Calculated properties

Within GGA-PBEsol, a two-dimensional crystal of MoReS4 (uniaxially strained by +1% along a shortest lattice vector, transverse dimensions unchanged) is found to have an avg. NN distance rNN of 2.377 Å, a thickness t measured between outermost atomic centres of 3.272 Å, a minimum distance from Re to its nearest neighbors of 2.359 Å and a longest Re–X distance (X = first-shell neighbor) of 2.396 Å.